Simulation summary

With GGA-PBEsol, we obtain for a (11-20)-oriented trigonal MgCd2Se2Te surface in P3m1, No. 156 (4.4-Å-thick slab) a computed bandgap of 2.27 eV.